At the vdW-DF-cx level, cubic Al₄N₃P (space group No. 215) shows a H_V (empirical estimate) of 12.02 GPa, a longitudinal sound speed in the polycrystalline material of 9.317 km/s, a transverse wave speed c_T in a polycrystalline solid of 5.223 km/s and a Debye temperature from elastic wave velocities of 738.6 K.